Simulation summary

Within r2SCAN, the (211) surface of Hf4Ru7As6 (Im-3m) is found to have a surface energy of 1.62 J/m².
Within r2SCAN, CeY5TaN8 (#71) is found to have a volume of 15.0 Å³ per atom.